First-principles data

We ran LAK on r2SCAN geometries on a metal with a share of the trapped electrons at interstitial H (charge -1; with two electrons trapped on metals) in amorphous In-Ga-Zn oxide (In:Ga:Zn = 2:1:3) (remark: such values missed their lab check, which had only other elements; a learned potential made the glass; some sites may ionize in a larger cell; some sites aren't minima in HSE06; most sites include a lasting rearrangement of the glass; most sites are probably less stable than at charge +1) and found that its site-averaged magnitude of C_Q for ¹¹⁵In (29 sites with In in that position) is 323 MHz, its smallest absolute ¹¹⁵In quadrupole coupling constant C_Q among 29 sites where the atom is In is 145 MHz, its unsigned quadrupolar coupling C_Q of the ¹¹⁵In nucleus, greatest value among 29 sites where the species is In is 550 MHz, its site-to-site variation in the absolute ¹¹⁵In quadrupole coupling constant C_Q (1σ, 29 indium sites) is 103 MHz, its ¹¹⁵In NMR quadrupolar coupling magnitude abs(C_Q), averaged over the 6 sites with 3 In–O bonds each is 298 MHz and its ¹¹⁵In NMR quadrupolar coupling magnitude abs(C_Q), averaged over the 15 sites with 4 In–O bonds each is 318 MHz.

When the nearest metal to an H on metal at interstitial H (charge -1) in amorphous In-Ga-Zn-O (In:Ga:Zn = 1:3:2) is calculated with r2SCAN (remark: such values missed their lab check, which had only other elements; a learned potential made the glass; some sites include a lasting rearrangement of the glass; most sites probably have a lower form), the site-averaged magnitude of C_Q for ¹¹⁵In (5 sites with In in that position) is 242 MHz, the smallest absolute ¹¹⁵In quadrupole coupling constant C_Q among 5 sites where the atom is In is 79 MHz, the unsigned quadrupolar coupling C_Q of the ¹¹⁵In nucleus, greatest value among 5 sites where the species is In is 380 MHz and the site-to-site variation in the absolute ¹¹⁵In quadrupole coupling constant C_Q (1σ, 5 indium sites) is 117 MHz.

We ran HSE06 on r2SCAN geometries on the nearest metal to an H on metal at interstitial H (charge -1) in amorphous In-Ga-Zn-O (In:Ga:Zn = 1:2:1) (remark: such values missed their lab check, which had only other elements; a learned potential made the glass; some sites include a lasting rearrangement of the glass; most sites probably have a lower form) and found that its site-averaged magnitude of C_Q for ¹¹⁵In (4 sites with In in that position) is 404 MHz, its smallest absolute ¹¹⁵In quadrupole coupling constant C_Q among 4 sites where the atom is In is 338 MHz, its unsigned quadrupolar coupling C_Q of the ¹¹⁵In nucleus, greatest value among 4 sites where the species is In is 505 MHz and its site-to-site variation in the absolute ¹¹⁵In quadrupole coupling constant C_Q (1σ, 4 indium sites) is 81 MHz.

When the metal atom (of those within 4 Å) whose 1s level changes most at an O vacancy (charge +2) in amorphous InGaZnO4 (cooled at 270 K/ps) is calculated with LAK on r2SCAN geometries (remark: such values missed their lab check, which had only other elements; a learned potential made the glass; some sites aren't minima in HSE06; some sites include a lasting rearrangement of the glass), the site-averaged magnitude of C_Q for ¹¹⁵In (14 sites with In in that position) is 285 MHz, the smallest absolute ¹¹⁵In quadrupole coupling constant C_Q among 14 sites where the atom is In is 131 MHz, the unsigned quadrupolar coupling C_Q of the ¹¹⁵In nucleus, greatest value among 14 sites where the species is In is 494 MHz, the site-to-site variation in the absolute ¹¹⁵In quadrupole coupling constant C_Q (1σ, 14 indium sites) is 97 MHz and the ¹¹⁵In NMR quadrupolar coupling magnitude abs(C_Q), averaged over the 8 sites with 5 In–O bonds each is 269 MHz.

We ran HSE06 on r2SCAN geometries on a metal with a share of the trapped electrons at an O vacancy (charge 0) in amorphous In-Ga-Zn-O (In:Ga:Zn = 5:1:3) (remark: such values missed their lab check, which had only other elements; a learned potential made the glass; some sites may ionize in a larger cell; some sites aren't minima in HSE06) and found that its ¹¹⁵In NMR quadrupolar coupling magnitude abs(C_Q), averaged over the 9 sites with 5 In–O bonds each is 181 MHz.

When a metal with a share of the trapped electrons at an O vacancy (charge 0) in glassy In₂O₃ is calculated with HSE06 on r2SCAN geometries (remark: such values missed their lab check, which had only other elements; a learned potential made the glass; most sites may ionize in a larger cell; some sites aren't minima in HSE06; some sites include a lasting rearrangement of the glass), the site-averaged magnitude of C_Q for ¹¹⁵In (37 sites with In in that position) is 218 MHz, the smallest absolute ¹¹⁵In quadrupole coupling constant C_Q among 37 sites where the atom is In is 74 MHz, the unsigned quadrupolar coupling C_Q of the ¹¹⁵In nucleus, greatest value among 37 sites where the species is In is 476 MHz, the site-to-site variation in the absolute ¹¹⁵In quadrupole coupling constant C_Q (1σ, 37 indium sites) is 83 MHz, the ¹¹⁵In NMR quadrupolar coupling magnitude abs(C_Q), averaged over the 5 sites with 3 In–O bonds each is 269 MHz and the ¹¹⁵In NMR quadrupolar coupling magnitude abs(C_Q), averaged over the 21 sites with 4 In–O bonds each is 228 MHz.